monoclinic Bi2AgF8 (C2/m, monoclinic) | r2SCAN and HSE06 | static ε_r 38.3
hexagonal La4CaSi3O13 (P63, hexagonal) | r2SCAN | static ε_r 17.2